DFT results

(010) K3LaF6 surface (space group C2/m), 13.3 Å thick film by HSE => theoretical E_g (direct) 7.147 eV
Cd5SSe4 (space group Immm), (100) surface, 3.9 Å film by LDA => theoretical E_g (direct) 1.610 eV
YFBr2 (space group P6_3/mmc), nanosheet, 2-layer slab by HSE12s => theoretical E_g (direct) 5.295 eV
ordered MoS1.5Se0.5 (space group Pmc2_1), nanosheet, 2-layer slab by HSE06+D3 => theoretical E_g (direct) 1.843 eV
(010) HgZn2Te3 surface (space group Imm2), 19.7 Å thick film by HSE => theoretical E_g (direct) 1.589 eV
LiAuH2 (space group R-3m) by HSE12 => theoretical E_g (direct) 1.497 eV
(11-20) KRhSe2 surface (space group P-3m1), 9.6 Å thick film by WC => theoretical E_g (direct) 0.196 eV
HfSn2S4Se2 (space group C2/m) by optB86b-vdW => theoretical E_g (direct) 0.648 eV